With PW91, we obtain for Ge_Al in Al2 Ga1 In1 N8 Sc4 (space group P2/m) (sublattice concentration 1/4) (remark: doubtful: it includes the strain energy of another functional's geometry) a substitutional energy of 3.2 eV.